Computed values

clean Mo(110) vs. a-Si3N4 bearing 4.3 NH2/nm² and 4.3 NH/nm², initial uptake of dicarbonyl(methylcyclopentadienyl)(nitrosyl)molybdenum after the inhibitor (dimethylamino)trimethylsilane (100 Pa; a layer with a one-molecule gap in each cell wherever it stays), precursor gas at 10 Pa by transition-state theory on rev-vdW-DF2//r²SCAN+rVV10 (no better than guessing on published processes) (remark: this method missed its lab check on sticking probabilities; first steps on ideal surfaces, not a film's selectivity; one patch of a glass that a learned potential made; the slab has a lower form; this approach missed its lab check on selectivity; uptake on Mo(110) may be too high) → log10 of the uptake rate ratio of Mo(110) to Si3N4 at 150 °C 12.9, log10 of the uptake rate ratio of Mo(110) to Si3N4 at 250 °C 11.5, log10 of the uptake rate ratio of Mo(110) to Si3N4 at 350 °C 10.5